Calculated properties

monolayer H-terminated Si(110) (one H per top Si atom) after uptake of a further 6.4 H atoms per nm², in-plane supercell area: 1.25 nm2 by r2SCAN+rVV10 (remark: a rebuilt layer, which a real surface needn't reach) -> mean Bader charge before the modification (surface Si bonded to 1 H of the added atoms) 0.26 e, mean Bader charge after the modification (surface Si bonded to 1 H of the added atoms) 0.95 e, mean length of the intact back bonds to Si before the modification (surface Si bonded to 1 H of the added atoms) 2.351 Å, mean length of the intact back bonds to Si after the modification (surface Si bonded to 1 H of the added atoms) 2.347 Å
Br-covered Ru(0001) at a coverage of 1.3 Br atoms/nm², starting from the clean surface, in-plane supercell area: 0.76 nm2 by r2SCAN+rVV10 -> mean Bader charge before the modification (surface Ru bonded to 1 Br of the added atoms) -0.06 e, mean Bader charge after the modification (surface Ru bonded to 1 Br of the added atoms) 0.04 e, mean length of the intact back bonds to Ru before the modification (surface Ru bonded to 1 Br of the added atoms) 2.656 Å, mean length of the intact back bonds to Ru after the modification (surface Ru bonded to 1 Br of the added atoms) 2.673 Å
rearranged form of bare β-Si3N4(0001), after replacing 2 N by 3 O at 2.7 places per nm², in-plane supercell area: 1.50 nm2 by r2SCAN+rVV10 (remark: a rebuilt layer, which a real surface needn't reach) -> mean Bader charge before the modification (surface Si bonded to 1 O of the added atoms) 3.17 e, mean Bader charge after the modification (surface Si bonded to 1 O of the added atoms) 3.21 e, mean length of the intact back bonds to N before the modification (surface Si bonded to 1 O of the added atoms) 1.749 Å, mean length of the intact back bonds to N after the modification (surface Si bonded to 1 O of the added atoms) 1.731 Å
F-containing amorphous SiO2 (restructured, HF uptake of 1.4 molecules nm⁻²), in-plane supercell area: 1.45 nm2 by r2SCAN+rVV10 (remark: a rebuilt layer, which a real surface needn't reach; one patch of a glass that a learned potential made) -> mean Bader charge before the modification (surface Si bonded to 1 F of the added atoms) 3.37 e, mean Bader charge after the modification (surface Si bonded to 1 F of the added atoms) 3.38 e, mean length of the intact back bonds to O before the modification (surface Si bonded to 1 F of the added atoms) 1.616 Å, mean length of the intact back bonds to O after the modification (surface Si bonded to 1 F of the added atoms) 1.603 Å
N-covered Al(110) at a coverage of 6.7 N atoms/nm², starting from the clean surface, in-plane supercell area: 0.90 nm2 by r2SCAN+rVV10 (remark: a rebuilt layer, which a real surface needn't reach) -> mean Bader charge before the modification (surface Al bonded to 1 N of the added atoms) 0.04 e, mean Bader charge after the modification (surface Al bonded to 1 N of the added atoms) 0.68 e, mean length of the intact back bonds to Al before the modification (surface Al bonded to 1 N of the added atoms) 2.819 Å, mean length of the intact back bonds to Al after the modification (surface Al bonded to 1 N of the added atoms) 2.841 Å
hydroxylated wurtzite ZnO(0001), with 5.6 bridging OH per nm², after adsorbing 5.5 HF per nm², 1.08 nm² cell by r2SCAN+rVV10 (remark: a rebuilt layer, which a real surface needn't reach; the polar slab has an unscreened field) -> mean Bader charge before the modification (surface O bonded to 1 H of the added atoms) -1.25 e, mean Bader charge after the modification (surface O bonded to 1 H of the added atoms) -1.25 e, mean length of the intact back bonds to Zn before the modification (surface O bonded to 1 H of the added atoms) 2.166 Å, mean length of the intact back bonds to Zn after the modification (surface O bonded to 1 H of the added atoms) 1.990 Å
Ge(100) slab with F surface coverage of 9.4 atoms per square nanometre, built from the bare p(2×2) surface with buckled dimers, in-plane supercell area: 1.28 nm2 by r2SCAN+rVV10 (remark: a rebuilt layer, which a real surface needn't reach) -> mean Bader charge before the modification (surface Ge bonded to 1 F of the added atoms) 0.07 e, mean Bader charge after the modification (surface Ge bonded to 1 F of the added atoms) 0.74 e, mean length of the intact back bonds to Ge before the modification (surface Ge bonded to 1 F of the added atoms) 2.499 Å, mean length of the intact back bonds to Ge after the modification (surface Ge bonded to 1 F of the added atoms) 2.464 Å
Br-substituted a-HfO2, 0.8 of the initial 6.7 OH per nm² exchanged for Br, in-plane supercell area: 1.20 nm2 by r2SCAN+rVV10 (remark: one patch of a glass that a learned potential made) -> mean Bader charge before the modification (surface Hf bonded to 1 Br of the added atoms) 2.74 e, mean Bader charge after the modification (surface Hf bonded to 1 Br of the added atoms) 2.69 e, mean length of the intact back bonds to O before the modification (surface Hf bonded to 1 Br of the added atoms) 2.186 Å, mean length of the intact back bonds to O after the modification (surface Hf bonded to 1 Br of the added atoms) 2.159 Å